Calculated properties

## (11-20) AuTi<sub>4</sub>C<sub>2</sub>As surface in P-6m2, no. 187, 7.7 Å film
r2SCAN+SOC results
density of states within about 0.2 eV of the Fermi energy: 0.579 states/eV per atom

## (100) IrZrP surface in Pnma, no. 62, 16.2 Å film
HISS results
density of states within about 0.2 eV of the Fermi energy: 0.125 states/eV per atom

## CaRhSi in P4/nmm, (100) surface, 10.2 Å film
PBEsol results
density of states within about 0.2 eV of the Fermi energy: 0.608 states/eV per atom

## (11-20) ZrCrCN surface in R3m, no. 160, 7.9 Å film
PBEsol results
remark: not the ground state; doubtful
density of states within about 0.2 eV of the Fermi energy: 0.488 states/eV per atom
spin polarization near E<sub>F</sub>: 5.62 %
largest local magnetic moment (spin contribution): 1.503 μB

## Al<sub>5</sub>Ni<sub>2</sub>Pt<sub>2</sub>Rh in P4/mmm, no. 123
PBEsol results
density of states within about 0.2 eV of the Fermi energy: 0.372 states/eV per atom

## (11-20) La<sub>4</sub>N<sub>2</sub>O surface in R-3m, no. 166, 5.4 Å film
r2SCAN results
density of states within about 0.2 eV of the Fermi energy: 0.736 states/eV per atom

## (11-20) CuCo surface in R-3m, no. 166, 5.0 Å film
r2SCAN+rVV10 results
density of states within about 0.2 eV of the Fermi energy: 0.627 states/eV per atom
largest local magnetic moment (spin contribution): 2.094 μB

## Mg3La2Co2 in C2/m
BEEF-vdW results
density of states within about 0.2 eV of the Fermi energy: 0.798 states/eV per atom
spin polarization near E<sub>F</sub>: 1.16 %
largest local magnetic moment (spin contribution): 0.751 μB

## Hf3SiN in Cmcm, (110) surface, 6.4 Å film
optB88-vdW results
density of states within about 0.2 eV of the Fermi energy: 0.784 states/eV per atom

## Ca2AgIn in Fm-3m
HSE06 results
density of states within about 0.2 eV of the Fermi energy: 0.514 states/eV per atom
average Fermi velocity: 7.793 10⁵ m/s

## HT-TiPtGe in Pnma, (010) surface, 3.9 Å film
HSE06 results
density of states within about 0.2 eV of the Fermi energy: 0.650 states/eV per atom

## Rh5Ge3, (100) film, about 14 Å thick
r2SCAN results
density of states within about 0.2 eV of the Fermi energy: 0.606 states/eV per atom